With DFT-LDA, we obtain for the (110) surface of LiAlSe2 (lithium aluminum selenide) [I-42d] (10.3-Å-thick slab) an electron affinity χ of 3.70 eV.
Calculations on Rh incorporated on the Si sublattice in beta-YDS [C2/m] (1 in every 6 substituted) with vdW-DF-C09 (remark: doubtful: it includes the strain energy of another functional's geometry) yield a substitution energy of 9.15 eV.